Calculated properties

| Compound | Space group | Theory | Remark | Result |
|---|---|---|---|---|
| LiYPo₂ | No. 166 | PET-MAD-S 1.6 (machine-learned potential) | - | G_Hill 16.53 GPa; Young's modulus (Voigt–Reuss–Hill average) 42.47 GPa; C11 70.51 GPa; C12 20.95 GPa; C13 17.09 GPa; C33 49.46 GPa |
| Ag8Sn | I4/mmm | PET-OMat-S (machine-learned potential) | - | G_Hill 18.82 GPa; Young's modulus (Voigt–Reuss–Hill average) 52.46 GPa; C11 118.3 GPa; C12 50.22 GPa; C13 77.36 GPa; C33 92.26 GPa |
| YNbSn | No. 129 | MACE-MPA-0 (machine-learned potential) | doubtful: the cell is unstable against strain in DFT | G_Hill 37.33 GPa; Young's modulus (Voigt–Reuss–Hill average) 97.04 GPa; C11 112.5 GPa; C12 88.43 GPa; C13 49.59 GPa; C33 128.5 GPa |
| TiTa2NbC4 | I-4m2 | PET-OMat-S (machine-learned potential) | - | G_Hill 176.1 GPa; Young's modulus (Voigt–Reuss–Hill average) 440.8 GPa; C11 611.3 GPa; C12 139.4 GPa; C13 138.6 GPa; C33 603.3 GPa |
| Cu₄CoSnSiS₇ | No. 1 | PBEsol | not the ground state | G_Hill 33.57 GPa; Young's modulus (Voigt–Reuss–Hill average) 89.25 GPa; highest Gamma-point phonon wavenumber of the calculated cell 493.6 1/cm; maximum spin magnetic moment on a single atom 1.916 Bohr magnetons; excess enthalpy over a mechanical mixture of C2 Cu₄CoSi₂S₇ and C2 Cu₄CoSn₂S₇ 2.371 meV atom⁻¹; VRH Poisson's ratio 0.330 |
| Fe2Pt3Ni | P4/mmm | PET-OMat-S (machine-learned potential) | - | G_Hill 84.34 GPa; Young's modulus (Voigt–Reuss–Hill average) 217.4 GPa; C11 313.7 GPa; C12 55.70 GPa; C13 136.7 GPa; C33 262.5 GPa |
| antiperovskite Na₃SeH | - | rVV10 | - | G_Hill 21.43 GPa; Young's modulus (Voigt–Reuss–Hill average) 51.47 GPa; C11 58.53 GPa; C12 13.71 GPa; C44 20.80 GPa; VRH Poisson's ratio 0.201 |
| Mn₃V₂PtC₂ | No. 8 | MACE-MPA-0 (machine-learned potential) | - | G_Hill 84.15 GPa; Young's modulus (Voigt–Reuss–Hill average) 222.8 GPa; highest Gamma-point phonon wavenumber of the calculated cell 521.7 1/cm; VRH Poisson's ratio 0.324; aggregate compressional wave velocity V_P 5.872 km s⁻¹; transverse sound velocity v_t of the polycrystalline aggregate 2.997 km s⁻¹ |
| SnSO | No. 74 | PBEsol | - | G_Hill 37.63 GPa; Young's modulus (Voigt–Reuss–Hill average) 94.09 GPa; VRH Poisson's ratio 0.250; aggregate compressional wave velocity V_P 4.753 km s⁻¹; transverse sound velocity v_t of the polycrystalline aggregate 2.743 km s⁻¹; Debye temperature derived from elastic moduli 343.1 K |
| CsRbH₂Cl₄ | No. 97 | PBEsol | - | G_Hill 5.89 GPa; Young's modulus (Voigt–Reuss–Hill average) 15.40 GPa; C11 20.76 GPa; C12 12.60 GPa; C13 8.62 GPa |
| Co₄Se₇S | No. 146 | SevenNet-0 (machine-learned potential) | - | G_Hill 42.59 GPa; Young's modulus (Voigt–Reuss–Hill average) 113.3 GPa; highest Gamma-point phonon wavenumber of the calculated cell 233.0 1/cm; excess enthalpy over a mechanical mixture of Pa3̄ CoS₂ and Pa3̄ CoSe₂ 14.19 meV atom⁻¹; VRH Poisson's ratio 0.330; aggregate compressional wave velocity V_P 4.914 km s⁻¹ |
| Co₅Pd | No. 164 | EAM (force field) | - | G_Hill 60.15 GPa; Young's modulus (Voigt–Reuss–Hill average) 162.7 GPa; C11 256.9 GPa; C12 157.3 GPa; C13 125.8 GPa; C33 321.0 GPa |